Calculated properties

Task: estimate the HSE06 on r2SCAN+rVV10 geometries result for NaCl-type AlN with Fe substituting 4.17% of the cations (stress-free, one quasi-random Al46Fe2N48 cell) (remark: the same calculation in r2SCAN+rVV10 missed its lab check).
Answer: relative energy with respect to the wurtzite phase 295.7 meV per formula unit